Calculations on tetragonal K$_2$TeO$_4$ (space group I4/mmm, #139) with r2SCAN+D3(BJ) yield a hole effective mass (harmonic mean over directions) of 2.168 m₀.
Calculations on trigonal PNSe (space group P3$_2$, #145) with AM05 (remark: doubtful) yield a hole effective mass (harmonic mean over directions) of 0.864 m₀.
With GGA-PBEsol, we obtain for tetragonal SrTaNO$_2$ (space group P4mm, #99) a hole effective mass (harmonic mean over directions) of 0.482 m₀, a shear modulus (VRH average) of 89.97 GPa, an aggregate Young's modulus Y (VRH) of 226.3 GPa, an elastic stiffness coefficient c$_{11}$ of 376.9 GPa and an elastic stiffness coefficient c$_{12}$ of 99.94 GPa.
With HSE06+D3(BJ), we obtain for monoclinic SnSiS$_2$Te$_2$ (space group P2$_1$, #4) (remark: doubtful) a hole effective mass (harmonic mean over directions) of 1.118 m₀.
Calculations on cubic LiTiPtIn (space group F$\bar{4}$3m, #216) with LMBJ yield a hole effective mass (harmonic mean over directions) of 1.136 m₀.
Calculations on orthorhombic Sr$_2$PtO$_4$ (space group Cmmm, #65) with GGA-PBEsol yield a hole effective mass (harmonic mean over directions) of 1.403 m₀, a shear modulus (VRH average) of 44.11 GPa, an aggregate Young's modulus Y (VRH) of 115.0 GPa, a Poisson's ratio (Hill) of 0.303 and a longitudinal wave velocity of the polycrystalline aggregate of 5.006 km/s.
Calculations on RbHgBiBr3Cl3 (space group P1) with PBEsol+D3(BJ) (remark: doubtful) yield a hole effective mass (harmonic mean over directions) of 4.548 m₀.
Calculations on rhombohedral GeSi$_{13}$ (space group R3m, #160) with r²SCAN yield a hole effective mass (harmonic mean over directions) of 0.217 m₀.
With r²SCAN, we obtain for In3AsO4 (space group P63) a hole effective mass (harmonic mean over directions) of 0.665 m₀, a shear modulus (VRH average) of 12.52 GPa, an aggregate Young's modulus Y (VRH) of 29.35 GPa, an elastic stiffness coefficient c$_{11}$ of 24.40 GPa and an elastic stiffness coefficient c$_{12}$ of 5.22 GPa.
With N12, we obtain for monoclinic Al$_4$NP$_2$As (space group Cm, #8) a hole effective mass (harmonic mean over directions) of 0.472 m₀.
Calculations on monoclinic Cd$_2$Zn$_4$S$_2$TeSe$_3$ (space group C2, #5) with r²SCAN yield a hole effective mass (harmonic mean over directions) of 0.300 m₀.
With GGA-PBEsol, we obtain for monoclinic PbZn$_4$Te$_2$Se$_3$ (space group Cm, #8) a hole effective mass (harmonic mean over directions) of 0.775 m₀, a shear modulus (VRH average) of 14.44 GPa, an aggregate Young's modulus Y (VRH) of 38.96 GPa, a Poisson's ratio (Hill) of 0.349 and a longitudinal wave velocity of the polycrystalline aggregate of 3.230 km/s.
With LDA, we obtain for rhombohedral PbGe$_4$S$_2$Se$_3$ (space group R3m, #160) (remark: doubtful: the gap is so narrow that the bands may be inverted) a hole effective mass (harmonic mean over directions) of 0.295 m₀.
Calculations on monoclinic Sr$_2$H$_4$Se$_3$S (space group Cm, #8) with rVV10 yield a hole effective mass (harmonic mean over directions) of 0.662 m₀, a highest Gamma-point phonon wavenumber of the calculated cell of 2559 cm-1 and a mixing enthalpy with respect to P$\bar{3}$m1 SrH$_2$S$_2$ and P$\bar{3}$m1 SrH$_2$Se$_2$ of 1.360 meV atom⁻¹.
With GGA-PBEsol, we obtain for rhombohedral KYIn$_2$Cl$_6$ (space group R3, #146) a hole effective mass (harmonic mean over directions) of 2.735 m₀, a shear modulus (VRH average) of 3.63 GPa, an aggregate Young's modulus Y (VRH) of 10.04 GPa, an elastic stiffness coefficient c$_{11}$ of 25.88 GPa, an elastic stiffness coefficient c$_{12}$ of 20.49 GPa and an elastic stiffness coefficient c$_{13}$ of 11.51 GPa.
Calculations on tetragonal LaPO$_4$ (space group I4$_1$/a, #88) with rMS-RPBEl yield a hole effective mass (harmonic mean over directions) of 2.752 m₀.